## AgSnSb [F-43m]
PET-OMat-S (machine-learned potential) results
lowest optical phonon at the zone centre (negative if imaginary): 41.04 cm⁻¹

## ordered In0.4Ga0.4Al0.2As [I-4m2], on the lattice of In2Ga2AlSb5
PET-OMAD-S (machine-learned potential) results
lowest optical phonon at the zone centre (negative if imaginary): 43.74 cm⁻¹

## InGa3AlAs2Sb3 [Cm]
DFT (r2SCAN) results
lowest optical phonon at the zone centre (negative if imaginary): 42.10 cm⁻¹

## EuC2 [I4/mmm], +2% biaxial strain in the (001) plane
DFT-PBEsol results
lowest optical phonon at the zone centre (negative if imaginary): 218.1 cm⁻¹

## AuSO4 [I-4]
DFT-PBEsol results
lowest optical phonon at the zone centre (negative if imaginary): -40.81 cm⁻¹

## FeGaLa2O6 [R-3]
DFT (r2SCAN) results
remark: not the ground state
lowest optical phonon at the zone centre (negative if imaginary): 22.41 cm⁻¹

## Cu3N [Pm-3m], -1.5% uniaxial strain along [111]
AM05 results
lowest optical phonon at the zone centre (negative if imaginary): 87.47 cm⁻¹

## Be3CdZn2Se6 [P3m1]
DFT (r2SCAN) results
lowest optical phonon at the zone centre (negative if imaginary): 30.05 cm⁻¹
mean lattice thermal conductivity at 300 K: 7.835 W/(m K)
lattice thermal conductivity across the c axis at 300 K: 10.07 W/(m K)
mean lattice thermal conductivity at 300 K with a single isotope of each element: 8.307 W/(m K)

## PbO2 [I41/amd], -1.5% biaxial strain in the (100) plane
DFT-PBEsol results
lowest optical phonon at the zone centre (negative if imaginary): 73.96 cm⁻¹

## AgAuTi4 [P4/mmm]
DFT-PBEsol results
lowest optical phonon at the zone centre (negative if imaginary): 73.26 cm⁻¹
resistivity from phonons at 300 K (in the basal plane): 44.36 μΩ cm
resistivity from phonons at 300 K (along c): 40.97 μΩ cm
electron-phonon coupling constant λ: 0.639
electrons' mean free path at 300 K: 4.884 nm

## ordered In0.5Ga0.5S0.25Se0.75 [Pm], -1% biaxial strain in the (001) plane
HSE06+D3(BJ) results
lowest optical phonon at the zone centre (negative if imaginary): 49.56 cm⁻¹

## AlPN2 [P-4m2]
DFT-PBEsol results
lowest optical phonon at the zone centre (negative if imaginary): -389.8 cm⁻¹

## VCaO2 [R-3m]
DFT-PBEsol results
remark: not the ground state
lowest optical phonon at the zone centre (negative if imaginary): 216.1 cm⁻¹

## ordered Mg0.75Hg0.25Te [P-43m], +3% uniaxial strain along [001], other dimensions held
PET-OMat-S (machine-learned potential) results
lowest optical phonon at the zone centre (negative if imaginary): 31.94 cm⁻¹

## Zr6Zn2AlIn3 [I4mm]
DFT-PBEsol results
lowest optical phonon at the zone centre (negative if imaginary): 79.60 cm⁻¹

## cubic antiperovskite Sr3GeO [Pm-3m]
DFT-PBEsol results
lowest optical phonon at the zone centre (negative if imaginary): 70.25 cm⁻¹